Simulation summary

r²SCAN predicts that TiMn4Te4 (I4/m) (remark: doubtful: it includes the strain energy of another functional's geometry) has a mixing energy relative to Ti5Te4 and Mn5Te4 in the I4/m structure of -129.6 meV atom⁻¹.